Simulation summary

orthorhombic MnScSi2 (Pbam) by DFT-r2SCAN -> maximum local magnetic moment 2.40 μB, net magnetization 0.00 T, magnitude of the spin polarisation of the Fermi-level density of states 0.00 %, energy change from FM to the most stable non-FM ordering -59 meV per magnetic atom
orthorhombic Rh2NiSr2 (Cmce) by DFT-PBEsol (remark: the magnetic order is undecided) -> maximum local magnetic moment 0.37 μB, net magnetization 0.09 T, magnitude of the spin polarisation of the Fermi-level density of states 24 %, energy change from FM to the most stable non-FM ordering 0.0 meV per magnetic atom